Simulation summary

| Compound | Space group | System | experiment | Method | Calculated bandgap energy [eV] |
|---|---|---|---|---|---|
| iodine (I) | #139 | at 4 GPa | I (phase not stated) at ambient pressure: band gap 1.3 eV (approximate) | GW (G₀W₀@PBEsol) | 0.00 |
| Sn₅SSe₅Te₄ | #156 | +2% biaxial strain in the (0001) plane | - | r²SCAN+D3(BJ) | 0.00 |
| SnZn3Se4 | I4/mmm | - | - | DFT (PBEsol) | 0.00 |
| Ge₃Bi₆SbAs₂ | #12 | on the lattice of Sn3Bi6SbAs2 | - | r2SCAN meta-GGA | 0.00 |